DFT results

* hexagonal Zr3Nb2MoN6 [P-6m2, No. 187], neutral antisite Mo on the Zr sublattice (Mo_{Zr}) (site 2 of 2), 48-atom cell: r²SCAN density of states within about 0.4 eV of the Fermi level 0.397 states/eV per atom
* tetragonal FeZn2 [I4/mmm, No. 139], (110) facet, 7.3 Å film: GGA-PBEsol work function 4.38 eV
* cubic perovskite BaNbO3, substitutional Mn on the Nb site (Mn_{Nb}), 12.5% Mn: r²SCAN+rVV10 (remark: doubtful) net spin moment of the cell 3.401 μB
* hexagonal Ta2W3C5 [P-6m2, No. 187], neutral Ta vacancy (V_{Ta}), 40-atom cell: r²SCAN mean outward shift of the defect site's first shell of neighbours 0.096 Å, largest shift of a host atom 0.157 Å
* monoclinic Ca5LaN4 [C2/m, No. 12], (100) facet, 7.6 Å film: r²SCAN theoretical band gap 0.00 eV
* monoclinic Cs2PbTe2 [C2/c, No. 15]: HISS theoretical widest gap near the Fermi level 2.265 eV, theoretical gap between filled and empty levels 2.265 eV
* hexagonal Ca5Ir3O12 [P-62m, No. 189], substitutional Pb on the Ca site (Pb_{Ca}) (6-fold site), 1 in 10: vdW-DF2 (remark: doubtful: it includes the strain energy of another functional's geometry) substitution energy 4.66 eV
* orthorhombic BaPd4B [Pnma, No. 62], substitutional Ag on the Pd site (Ag_{Pd}) (11-fold site), 1 in 16: r²SCAN lattice constant a 6.136 Å, lattice constant b 5.665 Å, lattice constant c 12.14 Å, mean distance from the doped site to its nearest neighbour 2.436 Å, change in volume per atom 1.059 %
* orthorhombic IrAg2Zn8 [Immm, No. 71], (001) facet, 11.3 Å film: OFR2 work function 4.07 eV
* orthorhombic FePd3Cu [Cmcm, No. 63], (100) facet, 7.8 Å film: HSE theoretical band gap 0.00 eV
* Sc4Mn4Pb3Si [I4mm]: GGA-PBEsol density of states within about 0.4 eV of the Fermi level 0.831 states/eV per atom, spin polarisation near the Fermi level -13.51 %, shear modulus (Hill average) 42.74 GPa, Young's modulus (Hill average) 111.2 GPa, highest zone-centre vibration of the computed cell 307.4 cm⁻¹, largest spin moment on one atom 2.371 μB
* Al2SiO5 [Pnnm], Hg substituting for Al (5-fold site), 1 in 8: r²SCAN+rVV10 net spin moment of the cell 1 μB, largest spin moment on one atom 0.286 μB
* monoclinic SnGe6Se3Te4 [Cm, No. 8], neutral Te vacancy (V_{Te}) (site 1 of 4), 42-atom cell, from the pure elements: r²SCAN+SOC (remark: doubtful: it includes the strain energy of another functional's geometry) formation energy 2.28 eV
* orthorhombic PdAu5InSb [Amm2, No. 38]: MS1 formation energy -0.14 eV/atom
* CrB-type YSi [Cmcm], Pt substituting for Y, 6.25% Pt: HSE density of states within about 0.4 eV of the Fermi level 0.415 states/eV per atom
* monoclinic Cr9LiSi17 [C2, No. 5]: GAM (remark: doubtful: the moment doesn't fit the electron count, so bands are partly filled on this k-mesh) largest spin moment on one atom 0.444 μB
* tetragonal BaAuNiSn2 [P4/nmm, No. 129], (100) facet, 7.0 Å film: SCAN+rVV10 work function 3.56 eV
* tetragonal Ba5Au2O8 [I4/mmm, No. 139]: mBEEF theoretical widest gap near the Fermi level 1.876 eV, theoretical gap between filled and empty levels 1.876 eV
* rhombohedral WTi2Si2C5 [R3m, No. 160]: HSE12s density of states within about 0.4 eV of the Fermi level 0.227 states/eV per atom
* hexagonal Zr3Ta2Ge3 [P6_3/mcm, No. 193], substitutional Y on the Zr site (Y_{Zr}), 1 in 12: GGA-PBEsol density of states within about 0.4 eV of the Fermi level 0.552 states/eV per atom
* trigonal SrRu2O6 [P-31m, No. 162]: SevenNet-l3i5 (machine-learned potential) formation energy -1.44 eV/atom
* tetragonal Zr5RuFe4 [P4/mmm, No. 123], (101) facet, 12.4 Å film: GGA-PBEsol density of states within about 0.2 eV of the Fermi level 0.863 states/eV per atom, spin polarisation near the Fermi level -0.44 %, largest spin moment on one atom 2.539 μB
* tetragonal PtCu6 [I4/mmm, No. 139], neutral Cu vacancy (V_{Cu}) (site 3 of 3), 35-atom cell, Pt-rich: r²SCAN formation energy 1.03 eV
* Sr4SnP [P4/mmm], (101) surface, 17.4 Å film: GGA-PBEsol density of states within about 0.2 eV of the Fermi level 0.520 states/eV per atom